La4Cu2Te3 (0 2 3) (space group #36) by r²SCAN -> E_surf 0.8 J/m^2
Cs2(N3)I (1 0 1) (space group #139) by r2SCAN+rVV10 -> E_surf 0.3 J/m^2
Sr2CaF6 (2-1-11) (space group #151) by r2SCAN+rVV10 -> E_surf 0.5 J/m^2
ordered GaSb0.25As0.75 (3 3 1) (space group #215) by r2SCAN+rVV10 -> E_surf 0.9 J/m^2
ZnHfO3 (01-15) (space group #161) by r²SCAN -> E_surf 1.6 J/m^2
CaTe (calcium telluride) (space group #194), (20-23)-oriented surface by r2SCAN+rVV10 -> E_surf 0.7 J/m^2
Tb3Cu3AlSi2 (0 1 1) (space group #36) by r²SCAN -> E_surf 1.3 J/m^2
Sc2ZrWRu4 (11-20) (space group #166) by LDA -> E_surf 2.5 J/m^2
NbPt (space group Pmmn), (111) surface by r²SCAN -> E_surf 2.3 J/m^2
SnP2N4 (1 1 0) (space group #35) by r2SCAN+rVV10 -> E_surf 1.7 J/m^2
Hf7V9Si8 (1 1 1) (space group #99) by r²SCAN -> E_surf 2.5 J/m^2
HfCd (space group P4/nmm), (001) surface by r²SCAN -> E_surf 1.0 J/m^2
BaCuH (space group P63/mmc), (10-13) surface by r²SCAN -> E_surf 0.4 J/m^2
Li2ZnSe2 (space group Pmn21), (010) surface by r2SCAN+rVV10 -> E_surf 0.5 J/m^2
OsGe (2 1 0) (space group #198) by r²SCAN -> E_surf 1.8 J/m^2
AcI3 (space group P21/m), (10-1) surface by r2SCAN+rVV10 -> E_surf 0.1 J/m^2
SrAs (10-12) (space group #189) by r²SCAN -> E_surf 0.8 J/m^2
SrHf2O5 (space group Amm2), (001) surface by r²SCAN -> E_surf 1.2 J/m^2
Fe3Te4 (3 1 1) (space group #15) by r²SCAN (remark: perhaps lowered by a distortion) -> E_surf 0.4 J/m^2
Tl2MgB4O10 (space group P21/c), (100) surface by r²SCAN -> E_surf 1.0 J/m^2
Cs2(SH)(SeH) (space group #84), (1 2 0)-oriented surface by r2SCAN+rVV10 -> E_surf 0.3 J/m^2
ZrTe (zirconium monotelluride) (space group #129), (0 0 1)-oriented surface by r²SCAN -> E_surf 0.1 J/m^2
Nb5Si3 (space group I4/mcm), (100) surface by r²SCAN -> E_surf 2.7 J/m^2
Cu2HfI6 (1 0 1) (space group #14) by r2SCAN+rVV10 -> E_surf 0.2 J/m^2
AgInSiSe4 (1 0 1) (space group #82) by r²SCAN (remark: may be polar) -> E_surf 0.4 J/m^2
AgCu2NbTe4 (0 0 1) (space group #111) by r²SCAN -> E_surf 0.3 J/m^2
MgZn2As2 (10-11) (space group #164) by r²SCAN -> E_surf 0.5 J/m^2
Tl3AgI4 (0 2 1) (space group #59) by r2SCAN+rVV10 -> E_surf 0.3 J/m^2
Ca2BeN2 (1 1 0) (space group #72) by r²SCAN -> E_surf 1.0 J/m^2
K2Sn3O7 (1 0 0) (space group #62) by r²SCAN -> E_surf 0.8 J/m^2
NaLiZnGeO4 (1 1 2) (space group #82) by r2SCAN+rVV10 -> E_surf 1.0 J/m^2
Ni8PdPt3Ir4O32 (1 0 -1) (space group #3) by r²SCAN -> E_surf 1.5 J/m^2